HSE06 predicts that PdSnIrSbS₂ in Pca2₁, no. 29 has a computed energy band gap of 0.9 eV.

r2SCAN gives Ag₇PSe₆ in P2₁3, no. 198 a mass per unit volume of 6.59 g/cm³, an energy relative to competing phases of -19 meV atom⁻¹ and a cohesive energy of 2.93 eV/atom.

r2SCAN predicts that a (011̄2)-oriented surface of Hf₂N₂Se in P3̄m1, no. 164 has a surface energy γ of 1.1 J/m².

r2SCAN predicts that TaCN₃ in R3̄c, no. 167 has a formation energy per atom of -0.4 eV/atom.

r2SCAN+rVV10 predicts that NaGeB3 in Cmcm has a mass per unit volume of 3.44 g/cm³, an energy relative to competing phases of -17 meV atom⁻¹ and a cohesive energy of 4.94 eV/atom.

r2SCAN+rVV10 gives RbB5C in P4/m a G of 144 GPa and an elastic modulus of 329 GPa.

r2SCAN predicts that Y₃O₂ in P6₃/mmc, no. 194 has a net magnetic moment μ of 0.0 Bohr magnetons per atom.

r2SCAN gives Hf₃W₂NiCu₃ in I4mm, no. 107 an average energy of a set of vacancies of 2.06 eV.

r2SCAN+rVV10 gives VTe in P4/nmm, no. 129 an exfoliation energy per unit area of 21.0 meV/Å^2 and a non-dispersion part of the exfoliation energy of 5 meV/Å^2.

r2SCAN+rVV10 predicts that MgMoO₄ in P1̄, no. 2 has a net magnetic moment μ of 0.0 Bohr magnetons per atom.

r2SCAN gives NiIr2 in Immm a cell volume per atom of 13 Å³/atom.

r2SCAN+U, under hydrostatic pressure gives Mo₂O₃ in R3̄c, no. 167 a bulk modulus under hydrostatic pressure of 195 GPa.

r2SCAN predicts that Ag₂MgSn₃Se₂S₆ in R3̄m, no. 166 has a cell volume per atom of 23 Å³/atom.

r2SCAN+rVV10 gives TlSc3S5 in C2/m a computed energy band gap of 1.8 eV.

r2SCAN predicts that a (011)-oriented surface of LuSc₂₂MoSe₂₄S₂₄ in P1, no. 1 has a surface energy γ of 0.2 J/m².

PBEsol predicts that Th₂HfSnC₂ in P6₃/mmc, no. 194 has a G of 58 GPa and an elastic modulus of 148 GPa.

r2SCAN+rVV10 predicts that Rh3In3Bi4 in Im-3m has a G of 24 GPa and an elastic modulus of 66 GPa.

r2SCAN gives Cu₄NiGa₃Te₈ in P2, no. 3 a largest atomic magnetic moment of 0.78 Bohr magnetons, a magnetisation μ_0M of 0.00 T, a magnitude of the spin polarisation of the Fermi-level density of states of 0.00 % and a FM stabilisation energy against the most favourable competing order of -37 meV per magnetic atom.

the study of a defect (r2SCAN, against HSE06's band edges, with one trapped carrier's self-interaction removed) predicts that the Li_Zn defect in Zn₂GaPN₄ in I4̄, no. 82 has a dopant formation energy at mid-gap of 0.81 eV.

r2SCAN predicts that Ba2ZrSe4 in P42/ncm has a net magnetic moment μ of 0.0 Bohr magnetons per atom.

r2SCAN gives a (010)-oriented surface of CsBaAu₃ in Cmcm, no. 63 a surface energy γ of 0.1 J/m².

r2SCAN+rVV10 predicts that Bi2TeS2 in R3m has a bulk modulus K of 34 GPa.

r2SCAN predicts that Ir₃AuSn₄ in P2₁/c, no. 14 has a formation energy per atom of -0.2 eV/atom.

r2SCAN gives a (011)-oriented surface of MgRuB₂ in Pnma, no. 62 an electron work function of 3.4 eV.

r2SCAN predicts that Y₄N₂Te₃ in Pnma, no. 62 has a mass per unit volume of 5.53 g/cm³, an energy relative to competing phases of 20 meV atom⁻¹ and a cohesive energy of 5.45 eV/atom.

PBEsol gives Zr8AuAl2Pb4N4 in Pm a formation energy per atom of -0.9 eV/atom.

HSE06 gives Tl₂ThF₆ in P6̄2m, no. 189 a computed energy band gap of 4.7 eV.

r2SCAN+rVV10 gives the (001) surface of Ba2MgSe3 in Pnma (remark: from the mean of two faces 0.9 eV apart; about 0.6 eV less on a face of like energy) a VBM depth below vacuum (semi-local functional) of 4.92 eV and a χ (semilocal DFT) of 2.53 eV.

r2SCAN predicts that AgMg₂InS₄ in Pmn2₁, no. 31 has a net magnetic moment μ of 0.0 Bohr magnetons per atom.

r2SCAN+rVV10 gives GeAs₂O₇ in R3̄c, no. 167 a cell volume per atom of 13 Å³/atom.

r2SCAN predicts that MgZnSiO4 in Imma has a G of 93 GPa and an elastic modulus of 239 GPa.

r2SCAN predicts that CsRh3O6 in Cm has a formation energy per atom of -1.1 eV/atom.